{"formula": "4H-carborundum", "sg": "P6_3mc", "case": "missing C atom, 4H, k site of the C sublattice, charge state +1 with S = 1/2, near-Cs symmetry", "xc": "DD-PBE0 on HSE06 geometries", "spin population summed over all C atoms [electrons]": 0.28, "spin population summed over all Si atoms [electrons]": 0.72}